{"compound": "TlLu5S8", "space_group": "C2/m", "method": "r²SCAN", "ρ [g/cm³]": 6.33, "decomposition energy ΔE_d (compound minus competing phases) [meV/atom]": 31, "cohesive energy (E_coh) [eV/atom]": 5.49}